Simulation summary

1. InGaZnO4 (amorphous, low density, 5.53 g/cm³), In atom (with a share of the trapped electrons; neighbours O at 2.11, 2.14, 2.32 and 2.47 Å; nearest metal Ga at 2.64 Å; 1.71 Å from the defect) at an O vacancy (charge 0; the missing O was bonded to 1 In and 2 Ga; nearest metals Ga at 1.6 Å, In at 1.7 Å, Ga at 2.5 Å, Zn at 3.0 Å and Ga at 3.5 Å): LAK on r²SCAN geometries (remark: such values missed their lab check, which had only other elements; a learned potential made the glass; the sign means little, as η is near 1) C_Q (e²qQ/h) of ¹¹⁵In 222 MHz, electric field gradient asymmetry parameter 0.97